Relaxed structures from a DFT study of the reaction O-H* + InMe2Cl → O-InMeCl* + CH4 (first ligand exchange) on hydroxylated bixbyite In2O3(111), with 3.4 bridging OH per nm²

They can include metastable forms and reference structures, such as a clean host or a free molecule. Learned potentials proposed many of the starting structures, and made any amorphous part.

A slab (C2ClH18In49O78), relaxed in r2SCAN+rVV10 with the first 49 atoms held:
148
Lattice="14.3236 0 0 -7.1618 12.4046 0 0 0 27.5" pbc="T T F"
H 4.276 0.312 6.001
H 11.913 3.546 6
H 5.291 8.563 6
H 0.086 6.326 6.257
H -1.729 9.163 6.256
H 1.632 9.319 6.257
O 4.125 0.157 6.938
O 12.12 3.493 6.937
O 5.232 8.755 6.94
O -0.043 6.332 7.211
O 1.694 9.202 7.21
O -1.659 9.272 7.21
O 3.449 5.996 7.621
O -3.697 6.417 7.621
O 0.241 12.394 7.621
O 8.838 3.029 7.812
O 5.363 3.233 7.812
O 7.277 6.14 7.812
O 10.528 0.131 7.859
O 2.008 3.218 7.858
O 8.942 9.053 7.859
In -1.904 5.331 8.169
In 3.492 8.091 8.17
In -1.595 11.385 8.169
In 3.666 1.933 8.328
In 7.031 1.986 8.265
In 10.812 2.209 8.328
In 9.084 5.096 8.264
In 5.364 5.319 8.264
In 7 8.26 8.328
In -0.003 8.269 8.389
In 1.7 5.216 8.525
In -3.497 8.32 8.525
In 1.79 11.269 8.525
In 0.347 2.245 8.673
In -5.394 10.978 8.673
In 5.04 11.583 8.672
O 1.87 0.644 8.817
O 12.826 1.298 8.816
O 6.782 10.46 8.818
O -0.257 4.351 9.133
O 3.517 10.007 9.134
O -3.268 10.448 9.133
O 5.279 0.783 9.196
O 11.002 4.181 9.196
O 5.197 7.437 9.195
O -1.653 7.294 9.305
O 1.667 7.327 9.305
O -0.021 10.185 9.306
O 7.318 2.254 10.322
O 5.457 4.95 10.325
O 8.721 5.22 10.329
O 10.549 1.843 10.519
O 3.477 2.339 10.514
O 7.446 8.215 10.528
O 1.947 4.89 10.688
O -3.909 8.278 10.69
O 1.962 11.638 10.697
O 0.291 2.022 10.847
O -5.56 11.138 10.844
O 5.248 11.635 10.855
In 2.056 0.87 11.161
In 5.416 1.282 11.202
In 12.531 1.345 11.164
In 10.502 4.054 11.206
In 5.574 7.066 11.201
In 6.886 10.187 11.152
In 0.001 4.144 11.312
In -3.58 10.331 11.313
In 3.556 10.321 11.331
In 7.168 4.134 11.366
In 3.824 4.208 11.437
In 8.759 1.2 11.459
In 1.793 6.935 11.454
In 8.908 6.991 11.471
In -2.052 7.395 11.461
In 0.264 10.492 11.467
O -0.284 6.256 11.784
O 1.896 9.018 11.815
O -1.613 9.529 11.769
O -1.934 3.39 11.938
O -3.268 12.385 11.943
O 5.191 9.033 11.952
O 6.879 0.07 12.122
O 10.84 5.938 12.14
O 3.78 6.423 12.139
O 5.598 3.047 12.361
O 8.891 3.334 12.376
O 6.997 6.033 12.38
O 12.639 0.934 13.295
O 1.649 0.971 13.304
O 7.2 10.479 13.297
O 3.32 4.026 13.431
O 9.146 0.851 13.453
O 0.265 3.946 13.479
O 9.011 7.488 13.479
O -3.882 10.196 13.49
O 3.584 10.591 13.555
O 0.344 10.247 13.741
O 1.539 6.968 13.782
O -1.843 7.625 13.809
In -0.324 6.036 13.97
In 2.043 9.076 14.046
In -1.763 9.693 13.96
In -1.696 3.058 14.098
In 5.397 9.446 14.073
In -3.672 12.337 14.108
In -0.005 0.006 14.194
In 7.329 0.015 14.328
In 3.487 5.981 14.278
In -3.662 6.346 14.334
In 5.234 3.142 14.435
In 7.286 6.282 14.449
In 10.824 0.17 14.477
In 1.88 2.908 14.451
In 8.971 2.949 14.453
In 8.757 9.299 14.478
O -1.993 5.06 14.774
O -1.791 11.62 14.775
O 7.052 2.131 14.862
O 8.96 5.05 14.893
O 5.457 5.224 14.884
O 3.869 8.085 14.881
O 3.669 1.831 15.039
O 10.901 2.273 15.027
O 6.888 8.302 15.065
O 0.023 1.937 15.39
O -5.51 11.399 15.402
O 5.481 11.482 15.36
O 2.128 4.769 15.644
O -4.111 8.122 15.693
O 1.897 12.074 15.719
H -0.118 1.944 16.343
H 5.532 11.353 16.314
H 1.833 11.374 16.377
H -5.434 11.522 16.355
H 2.314 4.756 16.587
H -4.125 8.036 16.65
Cl 1.373 8.885 16.62
In 3.831 8.164 17.038
H 4.34 5.476 17.226
H 4.103 10.854 17.583
H 5.707 10.043 17.742
C 3.9 6.196 17.916
C 4.633 9.966 17.929
H 2.897 5.888 18.216
H 4.523 6.245 18.81
H 4.491 9.891 19.008

A slab (C2ClH18In49O78), relaxed in r2SCAN+rVV10 with the first 49 atoms held:
148
Lattice="14.3236 0 0 -7.1618 12.4046 0 0 0 27.5" pbc="T T F"
H 4.276 0.312 6.001
H 11.913 3.546 6
H 5.291 8.563 6
H 0.086 6.326 6.257
H -1.729 9.163 6.256
H 1.632 9.319 6.257
O 4.125 0.157 6.938
O 12.12 3.493 6.937
O 5.232 8.755 6.94
O -0.043 6.332 7.211
O 1.694 9.202 7.21
O -1.659 9.272 7.21
O 3.449 5.996 7.621
O -3.697 6.417 7.621
O 0.241 12.394 7.621
O 8.838 3.029 7.812
O 5.363 3.233 7.812
O 7.277 6.14 7.812
O 10.528 0.131 7.859
O 2.008 3.218 7.858
O 8.942 9.053 7.859
In -1.904 5.331 8.169
In 3.492 8.091 8.17
In -1.595 11.385 8.169
In 3.666 1.933 8.328
In 7.031 1.986 8.265
In 10.812 2.209 8.328
In 9.084 5.096 8.264
In 5.364 5.319 8.264
In 7 8.26 8.328
In -0.003 8.269 8.389
In 1.7 5.216 8.525
In -3.497 8.32 8.525
In 1.79 11.269 8.525
In 0.347 2.245 8.673
In -5.394 10.978 8.673
In 5.04 11.583 8.672
O 1.87 0.644 8.817
O 12.826 1.298 8.816
O 6.782 10.46 8.818
O -0.257 4.351 9.133
O 3.517 10.007 9.134
O -3.268 10.448 9.133
O 5.279 0.783 9.196
O 11.002 4.181 9.196
O 5.197 7.437 9.195
O -1.653 7.294 9.305
O 1.667 7.327 9.305
O -0.021 10.185 9.306
O 7.318 2.238 10.332
O 5.442 4.944 10.327
O 8.716 5.208 10.326
O 10.544 1.847 10.526
O 3.478 2.339 10.527
O 7.447 8.214 10.523
O 1.944 4.881 10.686
O -3.907 8.281 10.69
O 1.96 11.647 10.695
O 0.286 2.017 10.848
O -5.559 11.139 10.846
O 5.261 11.647 10.849
In 2.056 0.871 11.173
In 5.419 1.277 11.21
In 12.528 1.344 11.158
In 10.5 4.053 11.202
In 5.559 7.069 11.208
In 6.886 10.181 11.17
In 0.007 4.139 11.304
In -3.583 10.333 11.315
In 3.573 10.328 11.312
In 7.152 4.132 11.356
In 8.767 1.195 11.48
In 3.815 4.212 11.469
In 1.786 6.924 11.455
In 8.899 6.987 11.459
In -2.057 7.395 11.452
In 0.268 10.488 11.458
O -0.295 6.248 11.77
O 1.882 9.021 11.769
O -1.604 9.534 11.777
O -1.931 3.388 11.932
O 5.191 9.033 11.949
O -3.261 12.382 11.955
O 10.837 5.934 12.122
O 3.761 6.415 12.135
O 6.9 0.058 12.15
O 5.594 3.04 12.374
O 8.883 3.335 12.373
O 6.995 6.026 12.374
O 1.634 0.973 13.311
O 12.59 0.961 13.317
O 7.18 10.48 13.301
O 9.173 0.893 13.506
O 0.282 3.946 13.478
O 3.316 4.062 13.472
O 9.018 7.479 13.463
O -3.886 10.191 13.49
O 3.584 10.651 13.473
O 1.486 6.979 13.801
O -1.86 7.619 13.805
O 0.368 10.208 13.811
In -0.346 6.03 13.949
In 2.106 9.082 13.952
In -1.773 9.686 13.958
In -1.646 3.047 14.07
In 5.356 9.406 14.124
In -3.69 12.331 14.121
In 7.135 12.399 14.207
In 3.493 6.045 14.333
In 10.649 6.352 14.312
In 0.17 12.399 14.341
In 8.906 2.956 14.434
In 5.209 3.157 14.448
In 7.278 6.28 14.449
In 10.849 0.135 14.498
In 1.883 2.919 14.487
In 8.742 9.295 14.467
O -2.023 5.035 14.719
O 3.779 8.13 14.771
O -1.789 11.609 14.773
O 7.023 2.102 14.874
O 8.963 5.035 14.909
O 5.468 5.224 14.884
O 3.663 1.825 15.043
O 6.911 8.287 15.03
O 10.899 2.342 15.134
O 5.452 11.412 15.336
O -0.016 1.929 15.381
O -5.511 11.403 15.395
O 2.156 4.777 15.689
O -4.111 8.115 15.69
O 1.944 11.913 15.699
H -0.269 1.817 16.312
H 5.465 11.543 16.301
H -5.479 11.522 16.351
H 2.25 4.779 16.646
H -4.21 7.992 16.639
H 1.936 11.956 16.66
H -0.878 4.124 17.074
H 8.437 1.906 17.162
In 11.014 2.892 17.263
H -2.069 5.313 17.604
C -1.735 4.284 17.729
Cl 12.285 0.757 17.81
C 8.947 2.614 17.818
H 8.409 3.562 17.782
H 8.91 2.228 18.837
H -1.431 4.117 18.764

A slab (C2ClH18In49O78), relaxed in r2SCAN+rVV10 with the first 49 atoms held:
148
Lattice="14.3236 0 0 -7.1618 12.4046 0 0 0 27.5" pbc="T T F"
H 4.276 0.312 6.001
H 11.913 3.546 6
H 5.291 8.563 6
H 0.086 6.326 6.257
H -1.729 9.163 6.256
H 1.632 9.319 6.257
O 4.125 0.157 6.938
O 12.12 3.493 6.937
O 5.232 8.755 6.94
O -0.043 6.332 7.211
O 1.694 9.202 7.21
O -1.659 9.272 7.21
O 3.449 5.996 7.621
O -3.697 6.417 7.621
O 0.241 12.394 7.621
O 8.838 3.029 7.812
O 5.363 3.233 7.812
O 7.277 6.14 7.812
O 10.528 0.131 7.859
O 2.008 3.218 7.858
O 8.942 9.053 7.859
In -1.904 5.331 8.169
In 3.492 8.091 8.17
In -1.595 11.385 8.169
In 3.666 1.933 8.328
In 7.031 1.986 8.265
In 10.812 2.209 8.328
In 9.084 5.096 8.264
In 5.364 5.319 8.264
In 7 8.26 8.328
In -0.003 8.269 8.389
In 1.7 5.216 8.525
In -3.497 8.32 8.525
In 1.79 11.269 8.525
In 0.347 2.245 8.673
In -5.394 10.978 8.673
In 5.04 11.583 8.672
O 1.87 0.644 8.817
O 12.826 1.298 8.816
O 6.782 10.46 8.818
O -0.257 4.351 9.133
O 3.517 10.007 9.134
O -3.268 10.448 9.133
O 5.279 0.783 9.196
O 11.002 4.181 9.196
O 5.197 7.437 9.195
O -1.653 7.294 9.305
O 1.667 7.327 9.305
O -0.021 10.185 9.306
O 7.313 2.247 10.326
O 5.44 4.945 10.33
O 8.719 5.216 10.327
O 10.55 1.844 10.524
O 3.486 2.344 10.524
O 7.445 8.218 10.528
O 1.94 4.88 10.694
O -3.91 8.278 10.686
O 1.959 11.645 10.691
O -5.561 11.146 10.849
O 5.261 11.647 10.846
O 0.292 2.021 10.85
In 2.061 0.88 11.162
In 5.42 1.277 11.202
In 12.533 1.347 11.172
In 10.502 4.051 11.209
In 5.556 7.07 11.21
In 6.885 10.185 11.173
In -0.01 4.143 11.31
In -3.584 10.328 11.305
In 3.575 10.339 11.315
In 7.163 4.14 11.355
In 8.761 1.2 11.462
In 3.811 4.211 11.471
In 1.781 6.926 11.458
In 8.899 6.991 11.468
In -2.063 7.392 11.454
In 0.268 10.485 11.453
O -0.295 6.258 11.768
O 1.895 9.025 11.776
O -1.605 9.531 11.766
O -3.265 12.382 11.944
O -1.938 3.388 11.951
O 5.187 9.034 11.953
O 6.881 0.048 12.126
O 10.833 5.935 12.133
O 3.759 6.395 12.147
O 5.607 3.037 12.369
O 8.881 3.329 12.375
O 6.99 6.032 12.376
O 12.652 0.946 13.307
O 1.703 1.023 13.322
O 7.182 10.5 13.308
O 9.126 0.852 13.467
O 0.265 3.971 13.473
O 3.352 4.005 13.497
O 9.016 7.495 13.471
O -3.886 10.18 13.473
O 3.605 10.673 13.491
O 1.488 6.981 13.8
O -1.866 7.622 13.797
O 0.361 10.201 13.806
In -1.774 9.683 13.943
In -0.353 6.037 13.953
In 2.109 9.095 13.958
In -1.695 3.058 14.127
In 5.36 9.432 14.119
In -3.705 12.307 14.09
In 0.013 0.021 14.211
In 7.334 0.001 14.316
In 3.484 6.054 14.334
In 10.646 6.35 14.332
In 5.263 3.207 14.425
In 7.286 6.309 14.448
In 10.839 0.182 14.471
In 1.851 2.948 14.489
In 8.958 2.956 14.451
In 8.747 9.309 14.485
O -1.798 11.629 14.722
O -2.013 5.062 14.771
O 3.782 8.145 14.768
O 7.033 2.121 14.911
O 8.946 5.05 14.884
O 5.464 5.262 14.885
O 10.881 2.272 15.033
O 6.907 8.315 15.041
O 3.724 1.811 15.175
O 0.011 1.974 15.349
O -5.474 11.435 15.365
O 5.471 11.475 15.398
O 2.149 4.792 15.683
O -4.107 8.135 15.687
O 1.914 11.902 15.689
H 0.104 1.867 16.312
H -5.456 11.728 16.296
H 5.561 11.387 16.354
H 2.353 4.734 16.622
H -4.157 8.049 16.643
H 1.847 12.03 16.64
H -1.638 11.721 17.029
H 4.644 4.314 17.137
In 4.072 1.592 17.346
Cl 1.626 1.051 17.814
C -2.141 12.147 17.895
C 4.34 3.653 17.952
H -2.906 11.455 18.249
H 3.4 4.007 18.38
H 5.104 3.705 18.729
H -1.426 12.325 18.699

A slab (C2ClH18In49O78), relaxed in r2SCAN+rVV10 with the first 49 atoms held:
148
Lattice="14.3236 0 0 -7.1618 12.4046 0 0 0 27.5" pbc="T T F"
H 4.276 0.312 6.001
H 11.913 3.546 6
H 5.291 8.563 6
H 0.086 6.326 6.257
H -1.729 9.163 6.256
H 1.632 9.319 6.257
O 4.125 0.157 6.938
O 12.12 3.493 6.937
O 5.232 8.755 6.94
O -0.043 6.332 7.211
O 1.694 9.202 7.21
O -1.659 9.272 7.21
O 3.449 5.996 7.622
O -3.696 6.416 7.621
O 0.241 12.394 7.621
O 8.838 3.029 7.812
O 5.363 3.233 7.812
O 7.277 6.14 7.812
O 10.528 0.13 7.859
O 2.008 3.218 7.858
O 8.942 9.052 7.859
In -1.904 5.331 8.169
In 3.492 8.091 8.17
In -1.595 11.385 8.169
In 3.666 1.933 8.328
In 7.031 1.986 8.265
In 10.812 2.209 8.328
In 9.084 5.096 8.264
In 5.364 5.319 8.264
In 7 8.26 8.328
In -0.003 8.269 8.389
In 1.7 5.216 8.525
In -3.497 8.32 8.525
In 1.79 11.269 8.525
In 0.347 2.245 8.673
In -5.394 10.978 8.673
In 5.04 11.583 8.672
O 1.87 0.644 8.817
O 12.826 1.298 8.816
O 6.782 10.46 8.818
O -0.257 4.351 9.133
O 3.517 10.007 9.134
O -3.268 10.448 9.133
O 5.279 0.783 9.196
O 11.002 4.181 9.196
O 5.198 7.437 9.195
O -1.653 7.294 9.305
O 1.667 7.327 9.305
O -0.021 10.185 9.306
O 7.319 2.254 10.321
O 5.457 4.95 10.325
O 8.721 5.221 10.328
O 10.549 1.843 10.518
O 3.477 2.338 10.513
O 7.446 8.216 10.528
O 1.947 4.891 10.687
O -3.908 8.278 10.69
O 1.962 11.638 10.697
O 0.291 2.022 10.846
O -5.56 11.138 10.844
O 5.247 11.635 10.854
In 2.056 0.87 11.161
In 5.417 1.282 11.202
In 12.531 1.345 11.164
In 10.502 4.054 11.206
In 5.573 7.066 11.201
In 6.886 10.187 11.152
In 0.001 4.144 11.311
In -3.58 10.331 11.313
In 3.556 10.321 11.331
In 7.168 4.134 11.366
In 3.824 4.207 11.436
In 8.759 1.2 11.458
In 1.792 6.935 11.454
In 8.907 6.991 11.47
In -2.052 7.396 11.46
In 0.265 10.492 11.468
O -0.284 6.258 11.784
O 1.896 9.018 11.816
O -1.613 9.529 11.769
O -1.934 3.391 11.937
O -3.267 12.385 11.943
O 5.191 9.032 11.951
O 6.88 0.069 12.123
O 10.841 5.939 12.14
O 3.778 6.422 12.138
O 5.599 3.047 12.36
O 8.891 3.336 12.376
O 6.996 6.033 12.38
O 12.639 0.934 13.294
O 1.649 0.97 13.304
O 7.198 10.479 13.297
O 3.32 4.024 13.427
O 9.147 0.852 13.451
O 0.266 3.947 13.478
O 9.011 7.488 13.478
O -3.883 10.198 13.491
O 3.584 10.591 13.555
O 0.346 10.245 13.745
O 1.537 6.969 13.789
O -1.844 7.626 13.81
In -0.326 6.037 13.969
In 2.046 9.074 14.048
In -1.762 9.694 13.96
In -1.695 3.059 14.098
In 5.397 9.445 14.072
In -3.671 12.338 14.107
In 14.318 0.005 14.195
In 7.332 0.016 14.329
In 3.485 5.977 14.277
In -3.663 6.347 14.334
In 1.88 2.907 14.448
In 5.235 3.141 14.434
In 7.285 6.282 14.449
In 10.824 0.172 14.477
In 8.971 2.949 14.452
In 8.757 9.299 14.478
O -1.994 5.061 14.772
O -1.789 11.621 14.774
O 7.052 2.132 14.859
O 8.96 5.051 14.89
O 5.456 5.223 14.885
O 3.874 8.079 14.878
O 3.67 1.831 15.039
O 10.902 2.275 15.025
O 6.888 8.302 15.065
O 0.02 1.938 15.388
O -5.516 11.399 15.402
O 5.476 11.486 15.359
O 2.128 4.764 15.643
O -4.113 8.122 15.695
O 1.897 12.086 15.721
H -0.122 1.946 16.341
H 5.529 11.353 16.313
H 1.836 11.379 16.373
H -5.445 11.521 16.355
H 2.334 4.74 16.582
Cl 1.416 8.926 16.636
H -4.136 8.03 16.651
In 3.856 8.147 17.035
H 4.303 5.451 17.271
H 5.829 9.95 17.616
H 4.239 10.807 17.673
C 3.844 6.186 17.932
C 4.781 9.893 17.919
H 2.822 5.902 18.186
H 4.425 6.234 18.853
H 4.756 9.77 19.003

A slab (H12In48O78), relaxed in r2SCAN+rVV10 with the first 49 atoms held:
138
Lattice="14.3236 0 0 -7.1618 12.4046 0 0 0 27.5" pbc="T T F"
H 4.276 0.312 6.001
H 11.913 3.546 6
H 5.291 8.563 6
H 0.086 6.326 6.257
H -1.729 9.163 6.256
H 1.632 9.319 6.257
O 4.125 0.157 6.938
O 12.12 3.493 6.937
O 5.232 8.755 6.94
O -0.043 6.332 7.211
O 1.694 9.202 7.21
O -1.659 9.272 7.21
O 3.449 5.996 7.622
O -3.696 6.416 7.621
O 0.241 12.394 7.621
O 8.838 3.029 7.812
O 5.363 3.233 7.812
O 7.277 6.14 7.812
O 10.528 0.13 7.859
O 2.008 3.218 7.858
O 8.942 9.052 7.859
In -1.904 5.331 8.169
In 3.492 8.091 8.17
In -1.595 11.385 8.169
In 3.666 1.933 8.328
In 7.031 1.986 8.265
In 10.812 2.209 8.328
In 9.084 5.096 8.264
In 5.364 5.319 8.264
In 7 8.26 8.328
In -0.003 8.269 8.389
In 1.7 5.216 8.525
In -3.497 8.32 8.525
In 1.79 11.269 8.525
In 0.347 2.245 8.673
In -5.394 10.978 8.673
In 5.04 11.583 8.672
O 1.87 0.644 8.817
O 12.826 1.298 8.816
O 6.782 10.46 8.818
O -0.257 4.351 9.133
O 3.517 10.007 9.134
O -3.268 10.448 9.133
O 5.279 0.783 9.196
O 11.002 4.181 9.196
O 5.198 7.437 9.195
O -1.653 7.294 9.305
O 1.667 7.327 9.305
O -0.021 10.185 9.306
O 7.331 2.213 10.345
O 5.453 4.939 10.328
O 8.722 5.179 10.341
O 3.479 2.346 10.53
O 7.446 8.21 10.527
O 10.54 1.833 10.551
O 1.948 4.887 10.68
O -3.907 8.272 10.689
O 1.949 11.651 10.709
O 0.313 2.041 10.83
O -5.555 11.144 10.833
O 5.255 11.651 10.843
In 12.562 1.37 11.113
In 2.05 0.87 11.181
In 5.397 1.298 11.195
In 10.494 4.033 11.209
In 5.565 7.093 11.222
In 6.888 10.184 11.186
In 0.008 4.154 11.3
In -3.589 10.332 11.31
In 3.574 10.321 11.311
In 7.161 4.111 11.368
In 1.783 6.924 11.447
In 0.26 10.476 11.439
In 3.819 4.228 11.46
In 8.898 6.976 11.464
In -2.066 7.385 11.455
In 8.776 1.174 11.553
O -0.291 6.264 11.766
O 1.848 9.024 11.761
O -1.6 9.538 11.784
O -1.921 3.424 11.907
O 5.191 9.057 11.989
O -3.262 12.387 11.956
O 6.871 0.052 12.124
O 10.83 5.918 12.13
O 3.76 6.434 12.123
O 5.605 3.031 12.389
O 8.89 3.241 12.405
O 6.994 6.011 12.372
O 12.738 1.027 13.205
O 1.622 0.968 13.326
O 7.267 10.46 13.278
O 3.486 10.681 13.448
O 0.291 3.973 13.467
O 3.322 4.087 13.461
O 9.022 7.461 13.467
O -3.89 10.174 13.463
O 9.096 0.73 13.696
O 1.49 6.984 13.796
O -1.867 7.611 13.784
In -0.342 6.04 13.948
In 2.093 9.074 13.927
O 0.344 10.222 13.907
In -1.814 9.665 13.964
In -1.647 3.083 14.073
In -3.748 12.333 14.114
In 7.17 0.004 14.245
In 5.362 9.528 14.211
In 11.07 0.198 14.311
In 3.503 6.085 14.329
In 10.651 6.336 14.326
In 7.13 12.359 14.262
In 5.192 3.212 14.447
In 7.275 6.301 14.447
In 1.886 2.933 14.467
In 8.978 2.95 14.491
In 8.741 9.284 14.451
O -1.994 5.063 14.773
O 3.779 8.172 14.766
O -1.882 11.591 14.804
O 7.017 2.18 14.937
O 8.953 5.039 14.89
O 5.457 5.264 14.895
O 3.675 1.841 15.037
O 10.93 2.268 14.959
O 6.912 8.298 15.037
O 5.451 11.472 15.229
O 0.02 1.979 15.386
O -5.455 11.392 15.408
O 2.184 4.795 15.686
O -4.074 8.133 15.678
H -0.151 1.978 16.334
H 7.152 1.113 16.363
H -5.423 11.491 16.366
O 7.341 0.153 16.55
H 2.323 4.786 16.637
H -4.205 7.99 16.62
H -0.694 12.166 16.709

A slab (CClH14In49O78), relaxed in r2SCAN+rVV10 with the first 49 atoms held:
143
Lattice="14.3236 0 0 -7.1618 12.4046 0 0 0 27.5" pbc="T T F"
H 4.276 0.312 6.001
H 11.913 3.546 6
H 5.291 8.563 6
H 0.086 6.326 6.257
H -1.729 9.163 6.256
H 1.632 9.319 6.257
O 4.125 0.157 6.938
O 12.12 3.493 6.937
O 5.232 8.755 6.94
O -0.043 6.332 7.211
O 1.694 9.202 7.21
O -1.659 9.272 7.21
O 3.449 5.996 7.621
O -3.697 6.417 7.621
O 0.241 12.394 7.621
O 8.838 3.029 7.812
O 5.363 3.233 7.812
O 7.277 6.14 7.812
O 10.528 0.131 7.859
O 2.008 3.218 7.858
O 8.942 9.053 7.859
In -1.904 5.331 8.169
In 3.492 8.091 8.17
In -1.595 11.385 8.169
In 3.666 1.933 8.328
In 7.031 1.986 8.265
In 10.812 2.209 8.328
In 9.084 5.096 8.264
In 5.364 5.319 8.264
In 7 8.26 8.328
In -0.003 8.269 8.389
In 1.7 5.216 8.525
In -3.497 8.32 8.525
In 1.79 11.269 8.525
In 0.347 2.245 8.673
In -5.394 10.978 8.673
In 5.04 11.583 8.672
O 1.87 0.644 8.817
O 12.826 1.298 8.816
O 6.782 10.46 8.818
O -0.257 4.351 9.133
O 3.517 10.007 9.134
O -3.268 10.448 9.133
O 5.279 0.783 9.196
O 11.002 4.181 9.196
O 5.197 7.437 9.195
O -1.653 7.294 9.305
O 1.667 7.327 9.305
O -0.021 10.185 9.306
O 7.324 2.226 10.34
O 5.446 4.941 10.329
O 8.723 5.186 10.34
O 10.541 1.831 10.55
O 3.475 2.353 10.523
O 7.451 8.203 10.521
O 1.942 4.889 10.685
O -3.901 8.277 10.694
O 1.953 11.653 10.707
O 0.299 2.03 10.837
O -5.548 11.14 10.831
O 5.261 11.646 10.842
In 12.549 1.353 11.148
In 2.052 0.87 11.168
In 5.388 1.311 11.187
In 10.5 4.032 11.212
In 5.566 7.073 11.21
In 6.896 10.179 11.161
In 0.002 4.146 11.307
In -3.579 10.336 11.314
In 3.574 10.336 11.314
In 7.158 4.118 11.367
In 0.264 10.483 11.439
In 8.769 1.183 11.537
In 3.811 4.229 11.469
In 1.781 6.929 11.452
In 8.906 6.978 11.466
In -2.06 7.389 11.46
O -0.29 6.26 11.77
O 1.859 9.034 11.774
O -1.591 9.54 11.789
O -1.924 3.397 11.931
O 5.19 9.045 11.951
O -3.262 12.39 11.951
O 6.856 0.056 12.088
O 10.837 5.917 12.131
O 3.759 6.436 12.131
O 5.593 3.042 12.387
O 8.884 3.255 12.393
O 6.996 6.017 12.374
O 1.633 0.974 13.297
O 12.676 0.96 13.265
O 7.261 10.452 13.258
O 0.278 3.969 13.473
O 3.306 4.087 13.469
O 9.028 7.468 13.468
O -3.878 10.185 13.476
O 3.548 10.675 13.473
O 9.057 0.732 13.654
O 1.488 7.001 13.801
O -1.86 7.622 13.789
In 2.099 9.094 13.941
O 0.364 10.263 13.912
In -0.339 6.04 13.956
In -1.787 9.678 13.97
In -1.658 3.072 14.105
In 5.386 9.45 14.114
In -3.741 12.341 14.113
In 7.115 0.082 14.208
In 7.158 12.368 14.219
In 3.491 6.078 14.336
In 10.654 6.336 14.331
In 10.971 0.19 14.406
In 1.868 2.933 14.482
In 8.942 2.956 14.478
In 5.181 3.2 14.455
In 7.276 6.293 14.451
In 8.755 9.288 14.459
O -1.994 5.071 14.777
O 3.786 8.17 14.776
O -1.857 11.614 14.785
O 7.002 2.138 14.89
O 10.89 2.313 14.944
O 8.942 5.043 14.89
O 5.453 5.257 14.895
O 3.655 1.842 15.03
O 6.917 8.292 15.043
O 5.566 11.342 15.269
O 0.005 1.95 15.354
O -5.467 11.404 15.395
O 2.164 4.804 15.683
O -4.08 8.13 15.679
H -0.171 1.818 16.303
H -5.466 11.56 16.347
O 3.209 12.201 16.487
H 2.254 4.806 16.641
H -4.166 8.019 16.63
H 10.231 0.672 16.867
In 4.963 11.241 17.254
H 4.914 8.582 17.52
Cl 13.477 0.629 18.156
C 4.724 9.369 18.249
H 3.705 9.287 18.625
H 5.429 9.297 19.075
